Computed values

Task: estimate the r2SCAN+rVV10 result for triclinic C₈H₁₄O₁₂Zn [P-1, no. 2].
Answer: elastic constant (C44) 12.3 GPa, elastic constant (C55) 9.8 GPa, elastic constant (C66) 9.0 GPa, elastic constant (C14) 1.1 GPa, elastic constant (C15) -2.0 GPa and elastic constant (C16) 2.9 GPa

Task: estimate the r²SCAN result for tetragonal InLa₁₂Sn₃ [P4/mmm, no. 123].
Answer: elastic constant (C11) 64.1 GPa, elastic constant (C12) 27.4 GPa, elastic constant (C13) 27.4 GPa, elastic constant (C33) 63.0 GPa, elastic constant (C44) 30.3 GPa and elastic constant (C66) 29.9 GPa